According to r²SCAN+rVV10, the clean AlN(10-10) surface after uptake of 8.6 F atoms/nm² (periodic surface cell, 0.93 nm² in area) (remark: a rebuilt layer, which a real surface needn't reach) has an initial mean Bader charge of surface Al later bonded to 1 added F of 2.47 e, a mean Bader charge of surface Al bonded to 1 added F, after modification of 2.52 e, an average backbond length to N before the modification for surface Al bound to 1 of the added F (intact backbonds only) of 1.853 Å and a mean d(Al–N) of intact back bonds, post-modification, surface Al with 1 added F of 1.863 Å.
At the r²SCAN+rVV10 level, the clean TiN(100) surface after uptake of 8.4 Cl atoms/nm² (periodic surface cell, 0.71 nm² in area) shows an initial mean Bader charge of surface Ti later bonded to 1 added Cl of 1.84 e, a mean Bader charge of surface Ti bonded to 1 added Cl, after modification of 2.00 e, an average backbond length to N before the modification for surface Ti bound to 1 of the added Cl (intact backbonds only) of 2.092 Å and a mean d(Ti–N) of intact back bonds, post-modification, surface Ti with 1 added Cl of 2.159 Å.
According to r²SCAN+rVV10, S adsorbed on clean Ru(0001), coverage 7.9 nm⁻² (periodic surface cell, 0.76 nm² in area) has an initial mean Bader charge of surface Ru later bonded to 1 added S of -0.06 e, a mean Bader charge of surface Ru bonded to 1 added S, after modification of 0.15 e, a ⟨d(Ru–Ru)⟩ of the intact back bonds before modification for surface Ru bonded to 1 of the added S atoms of 2.656 Å and an average backbond length to Ru after the modification for surface Ru bound to 1 of the added S (intact backbonds only) of 2.659 Å.
At the r²SCAN+rVV10 level, F adsorbed on clean Al(100), coverage 12.6 nm⁻² (periodic surface cell, 1.27 nm² in area) (remark: a rebuilt layer, which a real surface needn't reach) shows an initial mean Bader charge of surface Al later bonded to 1 added F of 0.00 e, a mean Bader charge of surface Al bonded to 1 added F, after modification of 0.45 e, a ⟨d(Al–Al)⟩ of the intact back bonds before modification for surface Al bonded to 1 of the added F atoms of 2.842 Å and an average backbond length to Al after the modification for surface Al bound to 1 of the added F (intact backbonds only) of 2.888 Å.
According to r²SCAN+rVV10, H adsorbed on clean Cu(110), coverage 16.7 nm⁻² (periodic surface cell, 0.72 nm² in area) (remark: a rebuilt layer, which a real surface needn't reach) has an initial mean Bader charge of surface Cu later bonded to 3 added H of -0.01 e, a mean Bader charge of surface Cu bonded to 3 added H, after modification of 0.27 e, a ⟨d(Cu–Cu)⟩ of the intact back bonds before modification for surface Cu bonded to 3 of the added H atoms of 2.488 Å and an average backbond length to Cu after the modification for surface Cu bound to 3 of the added H (intact backbonds only) of 2.536 Å.
At the r²SCAN+rVV10 level, hydroxylated monoclinic HfO2(001), with 7.6 bridging OH per nm², after adsorbing 7.6 HCl per nm² (1.05 nm² cell) shows an initial mean Bader charge of surface Hf later bonded to 1 added Cl of 2.69 e, a mean Bader charge of surface Hf bonded to 1 added Cl, after modification of 2.72 e, an average backbond length to O before the modification for surface Hf bound to 1 of the added Cl (intact backbonds only) of 2.093 Å and a mean d(Hf–O) of intact back bonds, post-modification, surface Hf with 1 added Cl of 2.127 Å.
At the r²SCAN+rVV10 level, the surface of amorphous Al2O3, initially clean, with HF adsorbed at an areal density of 7.2 nm⁻² (periodic surface cell, 1.11 nm² in area) (remark: a rebuilt layer, which a real surface needn't reach; one patch of a glass that a learned potential made) shows an initial mean Bader charge of surface Al later bonded to 1 added F of 2.57 e, a mean Bader charge of surface Al bonded to 1 added F, after modification of 2.60 e, an average backbond length to O before the modification for surface Al bound to 1 of the added F (intact backbonds only) of 1.772 Å and a mean d(Al–O) of intact back bonds, post-modification, surface Al with 1 added F of 1.807 Å.
At the r²SCAN+rVV10 level, the initially clean wurtzite ZnO(10-10) surface after adsorption of 8.9 H atoms per nm² (periodic surface cell, 1.34 nm² in area) shows an initial mean Bader charge of surface O later bonded to 1 added H of -1.24 e, a mean Bader charge of surface O bonded to 1 added H, after modification of -1.26 e, an average backbond length to Zn before the modification for surface O bound to 1 of the added H (intact backbonds only) of 1.885 Å and a mean d(O–Zn) of intact back bonds, post-modification, surface O with 1 added H of 2.043 Å.
At the r²SCAN+rVV10 level, a β-Si3N4(10-10) slab, initially clean, following replacement of nitrogen by fluorine (4.5 N nm⁻², 3 F for each) (periodic surface cell, 1.32 nm² in area) (remark: a rebuilt layer, which a real surface needn't reach) shows an average Bader charge before modification on lifted surface Si bonded to 1 added F of 3.20 e, a final mean Bader charge on lifted surface Si with 1 bonds to added F of 3.26 e, a mean intact Si–N back-bond length prior to modification for a raised surface Si atom that binds 1 added F of 1.697 Å and an avg. Si–N backbond length, post-modification (intact bonds only, raised surface Si with 1 added F attached) of 1.731 Å.
At the r²SCAN+rVV10 level, (2×1)-reconstructed Si(100) with one H on every dimer atom after H→Cl exchange of 0.8 per nm² (periodic surface cell, 1.18 nm² in area) shows an initial mean Bader charge of surface Si later bonded to 1 added Cl of 0.68 e, a mean Bader charge of surface Si bonded to 1 added Cl, after modification of 0.61 e, a ⟨d(Si–Si)⟩ of the intact back bonds before modification for surface Si bonded to 1 of the added Cl atoms of 2.373 Å and an average backbond length to Si after the modification for surface Si bound to 1 of the added Cl (intact backbonds only) of 2.373 Å.
According to r²SCAN+rVV10, rearranged OH-terminated amorphous SiO2 with 2.8 OH/nm² replaced by Cl (periodic surface cell, 1.45 nm² in area) (remark: a rebuilt layer, which a real surface needn't reach; one patch of a glass that a learned potential made) has an initial mean Bader charge of surface Si later bonded to 1 added Cl of 3.35 e, a mean Bader charge of surface Si bonded to 1 added Cl, after modification of 3.30 e, an average backbond length to O before the modification for surface Si bound to 1 of the added Cl (intact backbonds only) of 1.627 Å and a mean d(Si–O) of intact back bonds, post-modification, surface Si with 1 added Cl of 1.623 Å.
At the r²SCAN+rVV10 level, I adsorbed on clean Ag(111), coverage 1.2 nm⁻² (periodic surface cell, 0.86 nm² in area) shows an initial mean Bader charge of surface Ag later bonded to 1 added I of -0.02 e, a mean Bader charge of surface Ag bonded to 1 added I, after modification of 0.06 e, a ⟨d(Ag–Ag)⟩ of the intact back bonds before modification for surface Ag bonded to 1 of the added I atoms of 2.881 Å and an average backbond length to Ag after the modification for surface Ag bound to 1 of the added I (intact backbonds only) of 2.901 Å.
At the r²SCAN+rVV10 level, the clean (110) surface of rutile-phase TiO2 following HF adsorption to a coverage of 5.2 molecules/nm² (periodic surface cell, 1.15 nm² in area) (remark: a rebuilt layer, which a real surface needn't reach; sensitive to the slab's thickness) shows an initial mean Bader charge of surface Ti later bonded to 1 added F of 2.33 e, a mean Bader charge of surface Ti bonded to 1 added F, after modification of 2.38 e, an average backbond length to O before the modification for surface Ti bound to 1 of the added F (intact backbonds only) of 1.978 Å and a mean d(Ti–O) of intact back bonds, post-modification, surface Ti with 1 added F of 1.954 Å.
At the r²SCAN+rVV10 level, the clean RuAl(110) surface after uptake of 1.0 I atoms/nm² (periodic surface cell, 1.00 nm² in area) (remark: its electronic state is in doubt; r2SCAN+rVV10's magnetism here may be an artefact) shows an initial mean Bader charge of surface Ru later bonded to 1 added I of -1.82 e, a mean Bader charge of surface Ru bonded to 1 added I, after modification of -1.68 e, an average backbond length to Al before the modification for surface Ru bound to 1 of the added I (intact backbonds only) of 2.578 Å and a mean d(Ru–Al) of intact back bonds, post-modification, surface Ru with 1 added I of 2.606 Å.
According to r²SCAN+rVV10, the surface of amorphous InGaZnO4, initially clean, with HBr adsorbed at an areal density of 12.0 nm⁻² (periodic surface cell, 1.16 nm² in area) (remark: a rebuilt layer, which a real surface needn't reach; one patch of a glass that a learned potential made) has an average Bader charge before modification on lifted surface O bonded to 2 added H of -1.22 e and a final mean Bader charge on lifted surface O with 2 bonds to added H of -1.23 e.
According to r²SCAN+rVV10, hydroxylated β-Ga2O3(010), with 5.8 terminal OH and 5.8 bridging OH per nm², after replacing 0.7 OH per nm² by F (1.37 nm² cell) has an initial mean Bader charge of surface Ga later bonded to 1 added F of 2.00 e, a mean Bader charge of surface Ga bonded to 1 added F, after modification of 2.03 e, an average backbond length to O before the modification for surface Ga bound to 1 of the added F (intact backbonds only) of 1.937 Å and a mean d(Ga–O) of intact back bonds, post-modification, surface Ga with 1 added F of 1.933 Å.